First-principles data

Crystal & Space group & Functional & Result \\
\hline
monoclinic SnGe$_2$S$_6$ & C2/c & DFT (PBEsol) & wavenumber of the lowest-lying optical phonon at the Brillouin zone centre (negative if imaginary) 45.11 cm-1; mean clamped-ion dielectric constant 6.599; static refractive index n(0) averaged over directions 2.569 \\
hexagonal ScAgO$_2$ & P6$_3$/mmc & DFT (PBEsol) & wavenumber of the lowest-lying optical phonon at the Brillouin zone centre (negative if imaginary) 42.69 cm-1; lattice thermal conductivity at 300 K, averaged over x, y and z 20.81 W/(m·K); phonon thermal conductivity κ$_{ph}$ in the plane normal to c at 300 K 16.88 W/(m·K); c-axis lattice thermal conductivity at 300 K 28.66 W/(m·K); average lattice thermal conductivity of the isotopically pure crystal at 300 K 20.88 W/(m·K) \\
Cd6STe5 & C222 & PET-OMAD-S (machine-learned potential) & modulus of rigidity (Hill average) 13.43 GPa; E$_{VRH}$ 36.44 GPa; ν$_H$ 0.357; isotropic aggregate V$_P$ 3.246 km/s; polycrystalline transverse sound velocity 1.531 km/s; Debye temperature derived from elastic moduli 160.8 K \\
monoclinic WNbRuCu & P2/m & MACE-MPA-0 (machine-learned potential) & bulk modulus B$_0$ 241 GPa \\